* Ba2Hf3O8 in No. 12: HSE calculated bandgap 5.70 eV
* Ni2Pt2Zn3Ge in No. 123, (104) face, no spin: r²SCAN surface energy per unit area 1.23 J/m^2
* V2CH2 in No. 164: r²SCAN shear modulus 141 GPa, Young's modulus E 351 GPa
* Ti13P2S27 in P3: HSE06+D3 calculated bandgap 0.33 eV
* AgCuO2 in No. 12: r²SCAN net magnetization 0.00 μ_B/atom
* SrPd4B in P6/mmm, (10-11) surface: r²SCAN work function 3.45 eV
* Mn2Pd5I in No. 115: r²SCAN net magnetization 0.01 μ_B/atom
* Ta2CuAl3 in No. 194: r²SCAN shear modulus 131 GPa, Young's modulus E 315 GPa
* Ca2BiCl in No. 141: r²SCAN shear modulus 15 GPa, Young's modulus E 38 GPa
* Cu2InAlTe4 in No. 121: HSE06+D3 enthalpy of formation -0.37 eV/atom
* LaGe3 in No. 63: r²SCAN B_0 71 GPa
* Cu3Ga3Si5P8S4 in C2: HSE calculated bandgap 2.03 eV
* BiSbO3 in No. 14, tin atom occupying an antimony lattice site: the study of a defect (r2SCAN, against HSE06's band edges) dopant formation energy at mid-gap 1.53 eV
* TlScO3 in No. 161: r²SCAN D_calc 7.68 g/cc, energy relative to the most stable decomposition products 47 meV/atom, atomization energy per atom 5.20 eV/atom
* Ge2Se3S in I41/acd: r2SCAN+rVV10 mean atomic volume 26.8 Å³ per atom
* Mn2Fe3 in No. 15: r²SCAN D_calc 6.94 g/cc, energy relative to the most stable decomposition products 175 meV/atom, atomization energy per atom 3.92 eV/atom, N(E_F) 0.56 per eV per atom
* orthorhombic PdSe2 in Pbca: r2SCAN+rVV10 shear modulus 22 GPa, Young's modulus E 57 GPa
* Ca3PtO6 in No. 148, (21-31) face: r²SCAN surface energy per unit area 1.17 J/m^2
* Ti4Au4C3 in No. 164: r²SCAN shear modulus 75 GPa, Young's modulus E 196 GPa
* NaZrIr5Si2 in No. 123: r²SCAN D_calc 13.02 g/cc, energy relative to the most stable decomposition products 136 meV/atom, atomization energy per atom 6.34 eV/atom, N(E_F) 0.41 per eV per atom
* Cd3Al7B12 in No. 187: r²SCAN D_calc 4.62 g/cc, energy relative to the most stable decomposition products 48 meV/atom, atomization energy per atom 4.67 eV/atom, N(E_F) 0.16 per eV per atom
* Ni3Si2 in No. 166: r²SCAN shear modulus 94 GPa, Young's modulus E 241 GPa [experimental value: Ni3Si2 (Cmc21): Young's modulus 166.77 GPa]
* Lu3Sb5O12 in No. 217: r²SCAN shear modulus 48 GPa, Young's modulus E 120 GPa
* HfZrO4 in I41/a: HSE calculated E_g (direct) 6.03 eV